Simulation summary

r2SCAN ΔSCF on r2SCAN+rVV10 geometries gives a surface O atom (bonded to Si, and to Hf of the adsorbate; 0.3 Å below the adsorbate-free surface's top heavy atom) beside the adsorbed product of the step O-Hf(OEt)3* → O-HfH(OEt)2* + MeCH=O (earlier: Hf(OEt)4 monomer binds at O-H and loses OEt as EtOH) on (101) face of alpha-cristobalite SiO2 carrying 4.9 hydroxyls per square nanometre as single silanols (θ = 0.61 nm⁻²) (remark: its lab check passed, but had no case like this; the product may have lower forms) an O 1s core-level binding energy (CLBE, from the surface's pre-adsorption vacuum level, aligned to one measured peak) of 536.74 eV, an O 1s relative binding energy (substrate line set to zero) of -1.23 eV, a ΔBE_initial(O 1s) vs. substrate peak of -0.69 eV and a screening component of the substrate-referenced oxygen 1s binding-energy shift of -0.54 eV.
HSE06 ΔSCF on r2SCAN+rVV10 geometries gives a surface O atom (bonded to 2 H and 2 La; donating an H bond to F, donating an H bond to O; 0.2 Å above the adsorbate-free surface's top heavy atom) beside intact adsorbed MoF6 on hydroxylated (0001) slab of hexagonal La2O3 (OH coverage: 10.0 nm⁻²) (θ = 0.83 nm⁻²) (remark: its lab check passed, but had no case like this; one of several forms of this termination; the surface is metastable, as it has a lower form; a bond of the surface opens; a little less sure, as it converged slowly) an O 1s core-level binding energy (CLBE, from the surface's pre-adsorption vacuum level, aligned to one measured peak) of 536.45 eV.
r2SCAN ΔSCF on r2SCAN+rVV10 geometries gives a surface O atom (bonded to H and Ga; accepting an H bond from O, donating an H bond to Cl; 0.1 Å below the adsorbate-free surface's top heavy atom) beside the adsorbed product of the step O-H* + Si2Cl6 → O-Si(SiCl3)Cl2* + HCl (SiCl3 = trichlorosilyl) on (3OH + H2O)/GaN(0001) with one adsorbate on each top-layer Ga (θ = 0.95 nm⁻²) (remark: its lab check passed, but had no case like this; the slab has an unscreened polarization field; the surface is metastable, as it has a lower form; the slab's own field lowers the top's lines by roughly 0.2 eV against the substrate's; the product may have lower forms) an O 1s core-level binding energy (CLBE, from the surface's pre-adsorption vacuum level, aligned to one measured peak) of 536.24 eV.
r2SCAN ΔSCF on r2SCAN+rVV10 geometries predicts that an O atom (in a molecule with no bond to the surface; bonded to C and Hf; O-C 1.39 Å, O-Hf 1.93 Å; one of 3 alike) of intact adsorbed Hf(OMe)4 on Ru(0001) fully covered with fcc-site H (θ = 0.99 nm⁻²) (remark: its lab check passed, but had no case like this; the hole is probably overscreened in this small cell) has an EB(O 1s) (EF = 0, calibrated to one experimental line) of 531.04 eV.
PBEsol ΔSCF on r2SCAN+rVV10 geometries predicts that an O atom (in C2CoNO3; bonded to C; O-C 1.17 Å) of reacted Co(CO)3(NO) (split into C2CoNO3 (on Ir) and CO (on Ir)) on pristine Ir(111) (θ = 0.98 nm⁻²) (remark: its lab check passed, but had no case like this; other products may be lower) has an EB(O 1s) (EF = 0, calibrated to one experimental line) of 531.04 eV.
HSE06 ΔSCF on r2SCAN+rVV10 geometries gives an O atom (in a molecule with no bond to the surface; bonded to C; one of 2 alike) of intact adsorbed CoCp(CO)2 on hydroxylated (0001) surface of α-Al2O3 with a bridging OH density of 15.3 nm⁻² (θ = 0.73 nm⁻²) (remark: its lab check passed, but had no case like this) an O 1s core-level binding energy (CLBE, from the surface's pre-adsorption vacuum level, aligned to one measured peak) of 538.39 eV and an O 1s relative binding energy (substrate line set to zero) of 4.24 eV.
PBEsol ΔSCF on r2SCAN+rVV10 geometries gives a surface O atom (bonded to H, and to C of the adsorbate; donating an H bond to O; 0.7 Å above the adsorbate-free surface's top heavy atom) beside reacted hexafluoroacetylacetone (enol) (turned into C5H3F6O3 (with OH from the slab, on Ge)) on germanium (100) surface (2×1) whose dimers each carry one hydrogen atom and one OH group, with all the groups on the same side of the row (θ = 0.78 nm⁻²) (remark: its lab check passed, but had no case like this; other products may be lower) an O 1s core-level binding energy (CLBE, from the surface's pre-adsorption vacuum level, aligned to one measured peak) of 537.24 eV.
PBEsol ΔSCF on r2SCAN+rVV10 geometries predicts that a surface O atom (bonded to H and Hf, and to Si of the adsorbate; 0.3 Å above the adsorbate-free surface's top heavy atom) beside intact adsorbed SiMeCl3 on hydroxylated monoclinic HfO2(-111), with 2.3 terminal OH and 2.3 bridging OH per nm² (coverage 0.76 per nm²) (remark: its lab check passed, but had no case like this; at best metastable, as a reacted form is lower) has an O 1s core-level binding energy (CLBE, from the surface's pre-adsorption vacuum level, aligned to one measured peak) of 538.12 eV and an O 1s relative binding energy (substrate line set to zero) of 2.77 eV.
r2SCAN ΔSCF on r2SCAN+rVV10 geometries predicts that an O atom (in CH2O; bonded to C, and to Si of the surface) of reacted HCHO (inserted into a surface Si-Si bond) on silicon (100) surface (2×1) whose dimers each carry one hydrogen atom and one OH group, with all the groups on the same side of the row (θ = 0.85 nm⁻²) (remark: the surface is metastable, as it has a lower form; other products may be lower) has an O 1s core-level binding energy (CLBE, from the surface's pre-adsorption vacuum level, aligned to one measured peak) of 536.28 eV.
r2SCAN ΔSCF on r2SCAN+rVV10 geometries gives an O atom (bonded to C, and to Pd of the surface; accepting an H bond from O) of intact adsorbed acetylacetone (enol) on pristine Pd(111) (θ = 0.95 nm⁻²) (remark: its lab check passed, but had no case like this) an EB(O 1s) (EF = 0, calibrated to one experimental line) of 530.29 eV.
r2SCAN ΔSCF predicts that an O atom (bonded to 2 Hf at 1.92 to 2.12 Å and 1 Mg at 1.95 Å; bonded to the added Mg; 3.4 Å into the monoclinic HfO2(001) from the electrode's outer plane) at Mg on Hf's site (2.9 Å into the monoclinic HfO2(001) from the electrode's outer plane) in a stack of (001)-oriented monoclinic HfO2 between (001)-oriented Ti3AlC electrodes (remark: atoms' shifts narrowly missed their lab check; one small model of the interface; the stack's own moments are left out; the oxide's binding energies are probably too high) has an O 1s core-electron binding energy (CEBE) from the Fermi level, with one-line calibration to experiment of 531.06 eV.
r2SCAN ΔSCF on r2SCAN+rVV10 geometries predicts that a surface O atom (bonded to 2 Zn, and to Zn of the adsorbate; 0.3 Å above the adsorbate-free surface's top heavy atom) beside the adsorbed product of the step O-ZnEt* + OH → O-Zn(OH)* + Et (earlier: ZnEt2 binds at O-H and loses Et as C2H6) on hydroxylated wurtzite ZnO(0001) (5.6 bridging OH/nm²) (θ = 0.92 nm⁻²) (remark: its lab check passed, but had no case like this; the slab has an unscreened polarization field; the slab's own field lowers the top's lines by roughly 0.2 eV against the substrate's; the product may have lower forms) has an O 1s core-level binding energy (CLBE, from the surface's pre-adsorption vacuum level, aligned to one measured peak) of 532.29 eV, an O 1s relative binding energy (substrate line set to zero) of -0.98 eV and a ΔBE_initial(O 1s) vs. substrate peak of -0.98 eV.
LAK ΔSCF on r2SCAN geometries gives an O atom (bonded to 1 Si at 1.64 Å and 2 W at 2.05 to 2.24 Å; 2.1 Å from the defect's centre; 1.3 Å outside the electrode's outer plane) at a W vacancy (in the electrode's outer plane) in a stack of W(110)/a-SiO2/W(110) (+1.8 O/nm²) (remark: atoms' shifts narrowly missed their lab check; one small model of the interface; the stack has a lower, rebuilt form; the oxide's binding energies are probably too high) an O 1s core-electron binding energy (CEBE) from the Fermi level, with one-line calibration to experiment of 531.61 eV.
HSE06 ΔSCF on r2SCAN+rVV10 geometries predicts that an O atom (in C3H6O; bonded to C, and to Ti of the surface; accepting an H bond from O) of reacted acetone (turned into C3H7O2 (with OH from the slab, on Ti)) on hydroxylated anatase TiO2 (001) facet with 4.7 singly coordinated OH groups per nm² (θ = 0.78 nm⁻²) (remark: the real surface's full reconstruction is left out; other products may be lower) has an O 1s core-level binding energy (CLBE, from the surface's pre-adsorption vacuum level, aligned to one measured peak) of 536.79 eV and an O 1s relative binding energy (substrate line set to zero) of 1.04 eV.
r2SCAN ΔSCF on r2SCAN+rVV10 geometries gives an O atom (bonded to H and C, and to Ga of the surface) of intact adsorbed MeOH on bare In0.5Ga0.5As (110) substrate (θ = 0.69 nm⁻²) (remark: its lab check passed, but had no case like this; the alloy is an ordered stand-in) an O 1s core-level binding energy (CLBE, from the surface's pre-adsorption vacuum level, aligned to one measured peak) of 538.36 eV.
r2SCAN ΔSCF on r2SCAN+rVV10 geometries predicts that an O atom (bonded to C) of intact adsorbed CO on clean β-Si3N4(10-10) surface (θ = 0.76 nm⁻²) (remark: its lab check passed, but had no case like this; a bond of the surface opens; less sure, as electrons probably drifted into a level that the hole pulls down) has an O 1s core-level binding energy (CLBE, from the surface's pre-adsorption vacuum level, aligned to one measured peak) of 537.12 eV.
PBEsol ΔSCF on r2SCAN+rVV10 geometries gives an O atom (bonded to 6 Ti of the surface) of reacted Mo(CO)6 (split into C4MoO4 (on Ti), C (on Ti), O (on Ti) and CO (on Ti)) on bare Ti(0001) (coverage 0.84 per nm²) (remark: its lab check passed, but had no case like this; other products may be lower) an EB(O 1s) (EF = 0, calibrated to one experimental line) of 532.06 eV.
r2SCAN ΔSCF on r2SCAN+rVV10 geometries gives an O atom (in C2H5O; bonded to C, and to 3 Ta of the surface) of reacted EtOH (split into C2H5O (on Ta) and H (on Ta)) on bare θ-TaN(0001), ending in Ta (coverage 1.12 per nm²) (remark: its lab check passed, but had no case like this; the surface is metastable, as it has a lower form; other products may be lower) an EB(O 1s) (EF = 0, calibrated to one experimental line) of 532.48 eV.
r2SCAN ΔSCF on r2SCAN+rVV10 geometries gives a surface O atom (bonded to 3 Zr, and to Ga of the adsorbate; 0.6 Å below the adsorbate-free surface's top heavy atom) beside intact adsorbed GaMe3 on bare monoclinic ZrO2(-111) (coverage 0.75 per nm²) (remark: its lab check passed, but had no case like this) an O 1s core-level binding energy (CLBE, from the surface's pre-adsorption vacuum level, aligned to one measured peak) of 535.26 eV, an O 1s relative binding energy (substrate line set to zero) of 0.12 eV, a ΔBE_initial(O 1s) vs. substrate peak of 0.01 eV and a screening component of the substrate-referenced oxygen 1s binding-energy shift of 0.11 eV.
RPBE ΔSCF on r2SCAN+rVV10 geometries gives an O atom (bonded to C and Si, and to Ti of the surface; O-C 1.42 Å, O-Si 1.71 Å, O-surface Ti 2.27 Å) of intact adsorbed Si(nPr)(OMe)3 on bare TiN(100) (coverage 0.56 per nm²) (remark: its lab check passed, but had no case like this; the hole is probably overscreened in this small cell) an EB(O 1s) (EF = 0, calibrated to one experimental line) of 533.40 eV.
PBEsol ΔSCF on r2SCAN+rVV10 geometries gives an O atom (bonded to C, and to 2 Mo of the surface; one of 2 alike) of intact adsorbed Cr(CO)6 on pristine Mo(110) (θ = 0.89 nm⁻²) (remark: its lab check passed, but had no case like this) an EB(O 1s) (EF = 0, calibrated to one experimental line) of 531.51 eV.
HSE06 ΔSCF on r2SCAN+rVV10 geometries gives a surface O atom (bonded to Ga, and to Hf of the adsorbate; 1.1 Å above the adsorbate-free surface's top heavy atom) beside reacted HfCl4 (split into Cl3Hf (on Ga and O) and Cl (on Ga)) on bare β-Ga2O3(010) (coverage 0.73 per nm²) (remark: its lab check passed, but had no case like this; the surface is metastable, as it has a lower form; other products may be lower) an O 1s core-level binding energy (CLBE, from the surface's pre-adsorption vacuum level, aligned to one measured peak) of 535.58 eV and an O 1s relative binding energy (substrate line set to zero) of -0.71 eV.
HSE06 ΔSCF on r2SCAN+rVV10 geometries predicts that a surface O atom (bonded to Ga, and to Hf of the adsorbate; 0.3 Å below the adsorbate-free surface's top heavy atom) beside the adsorbed product of the step O-H* + O-Hf(NEtMe)3* → (O)2Hf(NEtMe)2* + HNEtMe (earlier: Hf(NEtMe)4 binds at O-H and loses NEtMe as HNEtMe) on amorphous InGaZnO4 surface with OH at an areal density of 6.9 nm⁻² (θ = 0.86 nm⁻²) (remark: its lab check passed, but had no case like this; one small patch, and a learned potential made the glass; the surface is metastable, as it has a lower form; the product may have lower forms) has an O 1s core-level binding energy (CLBE, from the surface's pre-adsorption vacuum level, aligned to one measured peak) of 534.45 eV and an O 1s relative binding energy (substrate line set to zero) of -0.09 eV.
r2SCAN ΔSCF on r2SCAN+rVV10 geometries predicts that a surface O atom (bonded to 3 In, and to Ga of the adsorbate; 0.4 Å below the adsorbate-free surface's top heavy atom) beside the adsorbed product of the step O-H* + GaMe3 → O-GaMe2* + CH4 on hydroxylated (111) surface of bixbyite-type In2O3 with a bridging OH coverage of 3.4 nm⁻² (θ = 0.56 nm⁻²) (remark: its lab check passed, but had no case like this; the product may have lower forms) has an O 1s core-level binding energy (CLBE, from the surface's pre-adsorption vacuum level, aligned to one measured peak) of 534.19 eV, an O 1s relative binding energy (substrate line set to zero) of 0.32 eV, a ΔBE_initial(O 1s) vs. substrate peak of 0.13 eV and a screening component of the substrate-referenced oxygen 1s binding-energy shift of 0.19 eV.
PBEsol ΔSCF on r2SCAN geometries gives an O atom (bonded to 1 Al at 1.81 Å and 2 Hf at 1.96 to 2.12 Å; bonded to the added Al; 2.0 Å into the monoclinic HfO2(001) from the electrode's outer plane) at Al on Ta's site (0.3 Å outside the electrode's outer plane) in a stack of monoclinic HfO2(001) between TaN(001) electrodes (remark: atoms' shifts narrowly missed their lab check; one small model of the interface; the stack has a lower, rebuilt form; includes a wider rearrangement of the stack; the oxide's binding energies are probably too high) an O 1s core-electron binding energy (CEBE) from the Fermi level, with one-line calibration to experiment of 532.05 eV.
r2SCAN ΔSCF on r2SCAN+rVV10 geometries predicts that an O atom (in ClMoO2; bonded to Mo, and to W of the surface; one of 2 alike) of the adsorbed product of the step MoO2Cl2 → MoO2Cl* + Cl* on p(2×1)-O/W(110) (0.5 ML, threefold hollow) (θ = 0.88 nm⁻²) (remark: its lab check passed, but had no case like this; the product may have lower forms) has an EB(O 1s) (EF = 0, calibrated to one experimental line) of 530.02 eV.
r2SCAN ΔSCF on r2SCAN+rVV10 geometries predicts that a surface O atom (bonded to 3 Mg, and to Ti of the adsorbate; 0.1 Å above the adsorbate-free surface's top heavy atom) beside the adsorbed product of the step O-H* + TiCl4 → O-TiCl3* + HCl on hydroxylated MgO(111), with 13.1 bridging OH per nm² (coverage 1.09 per nm²) (remark: its lab check passed, but had no case like this; the product may have lower forms) has an O 1s core-level binding energy (CLBE, from the surface's pre-adsorption vacuum level, aligned to one measured peak) of 532.89 eV, an O 1s relative binding energy (substrate line set to zero) of 0.66 eV, a ΔBE_initial(O 1s) vs. substrate peak of 1.41 eV and a screening component of the substrate-referenced oxygen 1s binding-energy shift of -0.75 eV.
PBEsol ΔSCF on r2SCAN+rVV10 geometries gives an O atom (bonded to Ru, and to Al of the surface; one of 3 alike) of intact adsorbed RuO4 on pristine Al(111) (θ = 0.91 nm⁻²) (remark: its lab check passed, but had no case like this; at best metastable, as a reacted form is lower) an EB(O 1s) (EF = 0, calibrated to one experimental line) of 529.74 eV.
r2SCAN ΔSCF gives an O atom (bonded to 2 Hf at 1.92 to 2.01 Å with an angle of 130°; 2.6 Å from the defect's centre; 4.2 Å into the amorphous HfO2 from the electrode's outer plane) at F on O's site (2.0 Å into the amorphous HfO2 from the electrode's outer plane) in a stack of amorphous HfO2 sandwiched between TiN(001) electrodes (remark: atoms' shifts narrowly missed their lab check; one small model of the interface; the stack has a lower, rebuilt form; the oxide's binding energies are probably too high) an O 1s core-electron binding energy (CEBE) from the Fermi level, with one-line calibration to experiment of 530.93 eV.
PBEsol ΔSCF on r2SCAN+rVV10 geometries gives a surface O atom (bonded to H and Si, and to Al of the adsorbate; donating an H bond to O; 1.3 Å below the adsorbate-free surface's top heavy atom) beside intact adsorbed AlMe2Cl on amorphous Si2N2O with 1.7 NH2, 3.4 OH and 3.4 NH per nm² (coverage 0.85 per nm²) (remark: its lab check passed, but had no case like this; one small patch, and a learned potential made the glass; the surface is metastable, as it has a lower form) an O 1s core-level binding energy (CLBE, from the surface's pre-adsorption vacuum level, aligned to one measured peak) of 537.72 eV and an O 1s relative binding energy (substrate line set to zero) of 1.37 eV.